At the rev-vdW-DF2 level, the band of the bend of CH bonded to two C and Ru (mixed with the C-C stretch of CH bonded to two C and Ru; the 3rd highest in wavenumber of 6 such; 3 modes per cell) at the reacting site after the step RuCp2 → C10H9Ru* + H* (RuCp2 dissociates at a C-H bond of a ring) on clean Ru(0001) surface (in-plane cell area of 1.0 nm²) (remark: not checked against measurements; the product may have lower forms) shows an infrared intensity per cell for polarization perpendicular to the surface of 0.4 km/mol.
At the rev-vdW-DF2 level, cleavage of Si2Cl6* to 2 SiCl3* on Si-terminated tetragonal MoSi2(112) at 4.8 nm⁻² I precoverage (in-plane cell area 1.24 nm²) (remark: this method missed its lab check on clean surfaces' barriers; the barrier may be too high, as the path starts above the reactants' lowest state; the surface itself rearranges; the layer rearranges into a higher form than its reference, and a lower one may exist) shows a forward activation barrier from the adsorbed reactant of 2.62 eV and an apparent activation energy relative to the gas-phase reactant of 2.24 eV.
At the ωB97M-V//r²SCAN+rVV10 level, the reaction Ga(Me2amd)3* → Ga vacancy + Ga(Me2amd)3(g) (Me2amd = N,N'-dimethylacetamidinate) at a top Ga atom (originally bonded to 6 F) on GaF3 (01-12) facet at its site of sixfold coordination (surface area of 2.01 nm² per cell) (remark: not checked against measurements; a state may be metastable) shows an E_des of the etch product of 4.85 eV.
At the DFT (r2SCAN) level, an Ar interstitial in Ni3Si (nickel silicide) in No. 221 (another low site, Ar takes a site of Si and pushes that atom out, Ar next to 11 Ni and 2 Si, host Si/Ni displaced off the lattice sites, 0.51 Å from the nearest ideal Si site) (remark: not checked against measurements; the lowest interstitial has a host atom off its site, which may take a high barrier to reach; the small cell strains the interstitial, raising its energy) shows an energy relative to r2SCAN's most stable site (Ar next to 11 Ni and 1 Si, one Si atom moved onto a site of Ni, host Ni displaced off the lattice sites), without zero-point energy of 0.08 eV.
According to DLPNO-CCSD(T)/CBS//B3LYP-D4 plus ωB97M-V/SMD solvation, the aqueous cleavage of the Si-N bond of Si(NH2)(OH)2-NH2 (a cluster model of silicon nitride) by OH⁻ (3 further explicit waters, etchant at 1 mol/L, associative path) (remark: this method missed its lab check) has a G(INT4, adduct) − G(separated reactants) at 25 °C of 5.4 kJ mol⁻¹ and a fourth transition-state free energy with respect to infinitely separated reactants (silicon–nitrogen bond cleavage, 25 °C) of 7.6 kJ mol⁻¹.
According to r²SCAN+rVV10 on rescaled r²SCAN geometries, I at a vacancy trap on the Al sublattice of Ni2Al3 intermetallic in No. 164 (energetically most favorable Al site) (remark: not checked against measurements; the lowest interstitial has a host atom off its site, which may take a high barrier to reach; in the undisturbed crystal it would dissolve less, bind to vacancies much more strongly and perhaps move faster; includes the vacancy's move to another kind of site) has a log₁₀ cv for 50% I trapping at 100 °C (cv in vacancies per host atom) of -57.1, a log₁₀ cv for 50% I trapping at 400 °C (cv in vacancies per host atom) of -31.6 and a log₁₀ cv for 50% I trapping at 800 °C (cv in vacancies per host atom) of -19.8.
According to hybrid DFT (HSE06), Pt on In's site in zinc-blende InP in F-43m (net spin 3 μB at charge 0 and 2 μB at charge -1) (remark: the spin is unsure) has a configuration-coordinate difference ΔQ between the q = 0 and q = -1 equilibrium geometries of 3.61 amu^½ Å and a largest single-atom relaxation between charge states 0 and -1 of 0.15 angstrom.
According to ωB97M-V/SMD//B3LYP-D4, the second intermediate species formed when an aqueous OH⁻ ion breaks the silicon–oxygen bond of the SiO2 model compound SiF3-OSi(OH)3 (6 further explicit waters, etchant at 1 mol/L, associative path; at this point: adduct) has a Si(central)–O(leaving) Wiberg index of 0.68, a charge of the central Si in Knizia's intrinsic atomic orbital scheme of 1.99 e and an intrinsic atomic orbital (IAO) charge of the departing oxygen of -1.03 e.
At the r²SCAN+rVV10 level, ethanol adsorbed on clean Cu(110) (associative (non-dissociative) adsorption at 0.93 nm⁻²) shows a shortest adsorbate–surface O–Cu distance of 2.08 angstrom, a largest C-O bond length change, adsorbed minus free molecule of 0.024 angstrom and a largest O-H bond length change, adsorbed minus free molecule of 0.011 angstrom.
At the LDA on PBEsol geometries level, F atoms dispersed at random in the lattice interstices of Al3Sc intermetallic in No. 221 (concentration of 5.8 per 100 host sites) (remark: the interstitials may not be on their most stable site) shows a Fermi-level DOS per atom of 0.35 states/(eV atom).
At the DFT (r2SCAN) level, Sc on Al's site next to Si on Al's site in wurtzite AlN in P63mc (in its lowest form at each charge) (remark: not checked against measurements) shows a (+/0) level relative to the valence band maximum of 4.50 eV, a pressure coefficient of the energy separation from the VBM up to the (+1/0) level of 13 meV/GPa and a d(EC − ET)/dp, +1/0 level of 29 meV/GPa.
At the DFT (r2SCAN) level, an In atom (neighbours O at 2.05, 2.07, 2.18, 2.29 and 2.31 Å; nearest metal Ga at 3.11 Å; 2.08 Å from the defect) at an O vacancy holding one H (charge 0; as H on metal; the missing O was bonded to 1 In, 1 Ga and 2 Zn; nearest metals Ga at 2.0 Å, In at 2.1 Å, Zn at 2.1 Å, Ga at 2.9 Å and Zn at 3.3 Å) in amorphous InGaZnO4 cooled from the melt at 3 K/ps (remark: a learned potential made the glass; this form is never the stable one in HSE06) shows an atomic s spin population ρs in the PAW sphere of 0.023 electrons, a spin-up minus spin-down p occupancy of the atom's PAW sphere of 0.029 electrons and a d-projected spin population within the atomic PAW sphere of 0.017 electrons.
At the LDA on r²SCAN+rVV10 geometries level, the TiN/Al0.67Sc0.33N/TiN stack in short circuit ((0001)-oriented wurtzite film, Ti-terminated (111) electrodes) (8 cation planes thick, ordered alloy with zigzag chains of the rarer cation, rock-salt TiN strained to fit the film, single domain, with In in place of all the outermost cations at its top interface) (remark: not checked against measurements; the electrode is strained by up to 5.6%; an interface reacted; such voltages were far off in lab checks, mostly with the wrong sign) shows a built-in potential Vbi (n-type Schottky barrier at the top electrode minus that at the bottom, at D = 0) of 0.36 V.
According to r²SCAN ΔSCF on HSE06 geometries, an added Cl atom (bonded to 1 Si at 2.00 Å; 4.9 Å into the amorphous SiO2 from the interface) at a Si dangling bond (backed by three O) with added Cl (charge 0; 4.6 Å into the amorphous SiO2 from the interface) in a stack of SiO2 on Si0.75Ge0.25(110) strained to Si (remark: atoms' shifts narrowly missed their lab check; one small model of the interface) has a Cl 2p3/2 BE referenced to the Si0.75Ge0.25 VBM (calibrated to a single experimental peak) of 199.71 eV.
According to HSE06 at r²SCAN's lattice, a H interstitial next to La replacing Ca in α-CaF2 (charge 0, C4v symmetry, local vibrational mode: the highest of 2, mainly a stretch of La-H) has a harmonic wavenumber ν̃ of 1097 1/cm.
At the DFT (r2SCAN) level, dual cation-doped m-Hf0.5Zr0.5O2 (P21/c) with Gd on 6.25% and Si on 3.12% of cation sites and charge-compensating vacancies on 1.56% of O sites (0 GPa, Zr15Hf14Gd2SiO63 quasirandom supercell, single configuration) shows an orientationally averaged static dielectric constant, clamped cell of 18.6, a minimum principal value of the static relative permittivity tensor at fixed strain of 15.9, an intermediate principal value of the clamped static dielectric tensor of 19.0 and a largest principal static dielectric constant at fixed strain of 21.0.
According to RPBE on r²SCAN geometries, Co diffusing by the vacancy mechanism in TaN (tantalum nitride) in No. 189 (substitutional on the Ta site, paired with V_Ta) (remark: not checked against measurements; a lower path may be missing; activation energies built on it missed their lab check) has a migration energy along [001] of 3.04 eV and a highest transition-state energy among the impurity hops, referenced to the ground-state impurity–vacancy complex of 1.07 eV.
At the RPBE on r²SCAN geometries level, Os diffusing by the vacancy mechanism in NiSi (nickel silicide) in No. 62 (substitutional on the Ni site, paired with a Ni vacancy, b < a < c setting, chemical potentials limited by the elemental phases or spontaneous vacancy formation, competing compounds neglected) (remark: the same calculation in r2SCAN missed its lab check; diffusion in real samples may be far faster) shows an activation energy for diffusion including vacancy formation in the nickel-rich limit of 4.72 eV and an activation energy for diffusion including vacancy formation in the silicon-rich limit of 3.79 eV.
At the HSE06-D3(BJ)//r²SCAN+rVV10 level, the etch step (*O)3Si(OH) + HF(g) + HF(g) → (*O)2SiF(OH) + *OH + HF(g) (HF breaking the Si-O back bond, with a second HF as the proton's relay) on α-quartz SiO2(10-10) with 7.6 vicinal silanols per nm² (simulation cell of 1.31 nm²) (remark: r2SCAN+rVV10 missed its lab check on barriers; a better way to the gas may need less) shows an overall energy barrier (largest increase from any state to a subsequent one, including desorption) of 2.66 eV.
According to HSE06 ΔSCF on r²SCAN+rVV10 geometries, a C atom (in a molecule with no bond to the surface; bonded to H, C and N; one of 2 alike) of intact adsorbed 1,3-dimethylimidazol-2-ylidene on hydroxylated α-Al2O3(0001), with 15.3 bridging OH per nm² (coverage 0.73 per nm²) has a C 1s core-level binding energy (CLBE, from the surface's pre-adsorption vacuum level, aligned to one measured peak) of 290.70 eV.
According to DFT (r2SCAN), a substitutional Re dopant in diamond (C) (N↑ − N↓ equivalent to 2 μB at q = +1 and 1 μB at q = 0) (remark: this method missed its lab check) has a (+/0) level relative to the valence band maximum of 1.14 eV and a donor ionization energy (+/0) of 3.22 eV.
According to HSE06 on r²SCAN geometries, an In atom (bonded to 5 O and 1 H; to 6 O without the defect; 1.99 Å from the defect) at an O vacancy holding two H (charge +2; as one H on metal and a hydroxyl; the missing O was bonded to 3 In; nearest metals In at 1.9 Å, In at 2.3 Å, In at 2.7 Å, Zn at 3.3 Å and Zn at 3.4 Å) in amorphous InZnO_x (In/Zn = 1/1) (remark: such values missed their lab check, which had only other elements; a learned potential made the glass; includes a lasting rearrangement of the glass; the sign means little, as η is near 1) has a ¹¹⁵In quadrupolar coupling constant C_Q of 121 MHz.
At the DFT (r2SCAN) level, Be-doped polar orthorhombic HfO2 (Pca2₁) with Be on 3.12% of cation sites and charge-compensating vacancies on 1.56% of O sites ((001) thin film, in-plane biaxial strain 0%, one Hf31BeO63 quasirandom supercell, homogeneous ferroelectric switching with the path passing through the tetragonal polymorph) (remark: the same calculation in r2SCAN+rVV10 missed its lab check; the tetragonal structure is distorted; real films switch at far lower fields) shows an intrinsic coercive field from max. dE/dP along the path, forward switching of 12.7 MV/cm and an Ec,int from the path's maximum slope, backward direction of 13.6 MV/cm.
At the DFT (r2SCAN) level, an Au atom occupying an Ta site in amorphous Ta40W35Si25 (averaged over the different sites) (remark: not checked against measurements; a learned potential made the glass; only 1 site gave a value; sites were chosen for an easy hop of the host's atom) shows an impurity–vacancy binding energy with a neighboring V_Ta (positive values mean attraction) of 0.20 eV, a barrier to jump into a neighbouring Ta vacancy of 0.49 eV and a vacancy-hop activation energy relative to Ta self-diffusion (migration barrier difference minus binding energy) of -0.19 eV.
At the hybrid DFT (HSE06) level, an As interstitial in orthorhombic PbZrO3 (remark: a lower state may be missing; the host's gap is unsure; this method missed its lab check) shows a (3+/2+) level relative to the valence band maximum of 2.25 eV, a (3+/2+) level's depth below the conduction band minimum of 1.67 eV, a (2+/-) level relative to the valence band maximum of 2.44 eV, a (2+/-) level's depth below the conduction band minimum of 1.49 eV, a (-/3-) level relative to the valence band maximum of 2.85 eV and a (-/3-) level's depth below the conduction band minimum of 1.07 eV.
According to rev-vdW-DF2, Si3H8* + I* → SiH3SiH2SiH2* + HI* on the Si-terminated HfSi(210) surface (b < c < a) (remark: not checked against measurements; an adsorbate has partly split) has a reaction energy at infinite separation of the adsorbed species of 1.05 eV.
At the LDA + Kubo-Greenwood on PBEsol geometries level, randomly distributed substitutional Nb on Ti sites in TiSi2 (titanium silicide) in No. 70 (c = 11.9/100 per lattice site, or 36% relative to Ti sites only, static ions, directional average) (remark: the extrapolation to zero broadening is over 20% unsure) shows a residual resistivity ρ0 of 20.4 μΩ cm and a ρ_res/c (c = defect concentration) of 1.7 μΩ cm per % of sites.
At the DD-RSH-CAM level, Mn on Zr's site in HfZrO4 in P-1 (an ordered alloy) (remark: this charge state isn't settled) shows a nearest-neighbour distance dNN of Mn (neighbour: O), charge +3 of 1.76 angstrom, a displacement of Mn from the lattice site in charge state +3 of 0.59 angstrom, a nearest-neighbour distance dNN of Mn (neighbour: O), charge +1 of 1.84 angstrom, a displacement of Mn from the lattice site in charge state +1 of 0.40 angstrom, a nearest-neighbour distance dNN of Mn (neighbour: O), charge 0 of 1.84 angstrom and a displacement of Mn from the lattice site in charge state 0 of 0.29 angstrom.
At the G0W0@ωB97X-D3(BJ)//ωB97X-D3(BJ) level, gaseous WF4 (name: tungsten tetrafluoride) (remark: not checked against measurements) shows an IE of occupied level 7, numbered from the top with degenerate levels merged of 18.4 eV, an IE of occupied level 8, numbered from the top with degenerate levels merged of 19.0 eV, an IE of occupied level 9, numbered from the top with degenerate levels merged of 36.8 eV and an IE of occupied level 10, numbered from the top with degenerate levels merged of 37.8 eV.
At the r²SCAN+rVV10 level, the reaction CH3(g) + H* → CH4(g) (abstraction by a radical) at a surface N atom on GaN (000-1) face covered with adsorbed hydrogen (3/4 ML H, 1.05 nm² supercell) (remark: this method missed its lab check on barriers) shows a forward reaction barrier from the adsorbed state of 0.48 eV, an ETS relative to separated reactants of 0.26 eV and a reverse barrier height with respect to the products in their adsorbed state of 0.41 eV.
At the hybrid DFT (HSE06) level, Ga_As near the Al2O3/As-terminated GaAs(001) interface (3.4 Å into the GaAs from interface 2, the lower As-terminated (001) face of GaAs against Al2O3, at a site bonded to 4 Ga) (remark: one site in one model; this method missed its lab check) shows an ε_vert(-1→-2) − E_VBM(GaAs) of 1.11 eV, a lattice relaxation energy following the vertical -1 → -2 transition of 0.30 eV, an ε_vert(-2→-1) − E_VBM(GaAs) of 0.54 eV, a lattice relaxation energy following the vertical -2 → -1 transition of 0.27 eV and a configuration-coordinate difference ΔQ between the -1 and -2 charge states of 3.1 amu^½ Å.
According to HSE06 (relaxed in HSE06), hydrogen interstitial defect in amorphous In-Sn-Zn oxide of metal composition In:Sn:Zn = 4:1:1 (18 sampled electron trap sites, EF at the CBM) (remark: a learned potential made the glass; not checked against measurements) has a share of sites most stable in charge state +1 of 100 %.